DFT results

CuZn2ScS4 (I-42m)
functional: PET-MAD-S 1.6 (machine-learned potential)
elastic stiffness coefficient c44: 34.01 GPa

PdNiGe2 (Pmn21), +0.75% biaxial strain in the (001) plane
functional: r²SCAN
lattice parameter along the a axis: 3.549 Å
b: 5.594 Å
c: 6.005 Å
density: 8.646 g cm⁻³
avg. NN distance rNN: 2.416 Å
minimum first-shell distance around Pd: 2.406 Å

TiRh2CuAl8 (Cmmm), -1.5% uniaxial strain along [001]
functional: PBE
maximum distance from Rh to its first-shell neighbors: 2.745 Å
average Poisson strain: 0.202 %

AlCo2Mo (Fm-3m, #225)
functional: PBEsol
DOS near EF (about ±0.2 eV): 1.022 states/eV per atom
average Fermi velocity: 2.235 10⁵ m/s
spin polarisation near the Fermi level: 1.59 %
maximum spin magnetic moment on a single atom: 1.054 μB

MoGeSi (I4mm, #107), +3% (001) biaxial strain, out-of-plane dimension fixed
functional: r²SCAN+rVV10
calculated energy band gap: 0.00 eV

Mn2CsP2 (I4/mmm, #139), ferromagnetically ordered
functional: WC
remark: doubtful: it includes the strain energy of another functional's geometry
ΔHf: -0.52 eV/atom

ordered In0.125Ga0.75Al0.125N (P-42m, #111)
functional: PBE
cell volume per atom: 12.1 Å3/atom

SrCaZr2O6 (I-42m), +2% uniaxial strain along [001], other dimensions held
functional: SevenNet-l3i5 (machine-learned potential)
E(ε) − E(0): 5.891 meV/atom
σ (uniaxial, tension positive): 6.509 GPa

HfSn3O8 (Pmmm), +3% biaxial strain in the (010) plane
functional: PBEsol
maximum distance from Sn to its first-shell neighbors: 2.145 Å
strain along the (010) plane normal: -1.202 %

ScInO3 (I4/mcm)
functional: PET-OMat-S (machine-learned potential)
cell volume per atom: 13.1 Å3/atom

AgZr3 (Pm-3m, #221), biaxially strained by -1.5% in the (001) plane
functional: EAM (force field)
lowest zone-center optical phonon frequency (negative if imaginary): 116.5 cm-1

Zn3Cd3STe5 (P3m1, #156)
functional: r²SCAN
average electron effective mass: 0.13 m0

PdFe (P6_3/mmc, #194), biaxially strained by -2% in the (0001) plane
functional: MEAM (force field)
E(ε) − E(0): 11.71 meV/atom
average in-plane stress (tensile positive): -7.265 GPa

SnCdPtCa (Amm2, #38), biaxially strained by -1.5% in the (010) plane
functional: PBEsol
lattice parameter along the a axis: 7.651 Å
b: 4.430 Å
c: 10.17 Å
density: 8.986 g cm⁻³
avg. NN distance rNN: 2.779 Å
minimum first-shell distance around Sn: 2.684 Å

CdSnSSe, two-dimensional structure
functional: HSE06
remark: doubtful
EA: 3.37 eV

SiO2 (Ama2, #40), biaxially strained by -1% in the (100) plane
functional: PBEsol
average electron effective mass: 0.55 m0
experimental value: SiO2 (amorphous): electron mass = 0.5 m_e (film, tunnelling effective mass, thermally grown thin oxide, Fowler-Nordheim tunnelling)

MgSiO3 (C2/m, #12)
functional: rigid-ion Morse (force field)
lowest zone-center optical phonon frequency (negative if imaginary): -167.0 cm-1

SiCO4 (Cmmm, #65), under an applied pressure of 1 GPa
functional: PBE+D3(BJ)
cell volume per atom: 7.6 Å3/atom

GaVC2 (P63mc)
functional: PET-OMat-S+D3(BJ) (machine-learned potential)
ΔHf: 0.46 eV/atom

vacancy-ordered double perovskite TiK2Cl6
functional: WC
remark: doubtful
directional harmonic mean hole mass ⟨1/mh*⟩⁻¹: 1.406 m0

AuAgI2 (P3m1, #156)
functional: PET-OMAD-S (machine-learned potential)
remark: without LO-TO splitting
ω_max(Γ): 126 cm-1

NiCoFe (I4mm, #107), +2% (100) biaxial strain, out-of-plane dimension fixed
functional: EAM (force field)
E(ε) − E(0): 9.456 meV/atom
average in-plane stress (tensile positive): 6.337 GPa

In3GaTe2Se2 (C2)
functional: PBEsol
ΔHf: -0.34 eV/atom

GaAgSeTe (P4/mmm, #123)
functional: LDA
DOS near EF (about ±0.2 eV): 0.436 states/eV per atom
average Fermi velocity: 7.976 10⁵ m/s

double perovskite WMgSr2O6 (I4/m, #87)
functional: revPBE+SOC
remark: doubtful
average electron effective mass: 1.36 m0

NaCl-type CdSe, +3.6% [111] uniaxial strain, lateral dimensions fixed
functional: PBE
calculated energy band gap: 0.00 eV
experimental value: unstrained CdSe (hexagonal (α)): band gap = 1.7 eV (direct)

In3Ag3Mg2 (P-6m2, #187)
functional: TPSS
calculated energy band gap: 0.00 eV

BeZnSeTe (P3m1)
functional: PBE+D3(BJ)
lowest zone-center optical phonon frequency (negative if imaginary): 57.85 cm-1

cubic CdS (F-43m, #216), -2% strain applied along the [001] axis
functional: HSE06@PBE
calculated min. direct gap: 1.977 eV
experimental value: unstrained CdS (sphalerite, F-43m): band gap = 2.4 eV

SnCoAg2 (Pm, #6), ferromagnetically ordered
functional: LDA
magnetic moment: 0.32 μB per atom

PtNi (P2, #3), +1.6% strain applied along the [001] axis
functional: PBE
lattice parameter along the a axis: 4.583 Å
b: 5.345 Å
c: 4.704 Å
density: 15.52 g cm⁻³
avg. NN distance rNN: 2.615 Å
minimum first-shell distance around Ni: 2.597 Å

Ti2LaNaO6 (P4/mmm, #123), under an applied pressure of 12 GPa
functional: PBE0
calculated min. direct gap: 4.532 eV